DFT results

Q: What does rev-vdW-DF2 give for a single Ti adatom on θ-TaN(0001) carrying a complete NH layer on the next N sites (remark: an idealized termination)?
A: The distance to the nearest H atom (at the easiest hop's saddle) is 1.80 Å, the height above the clean surface's outermost atom (at the easiest hop's saddle) is 0.24 Å, the Bader charge (at the easiest hop's saddle) is 1.74 e and the magnitude of its Hirshfeld spin moment (at the easiest hop's saddle) is 0.00 μB.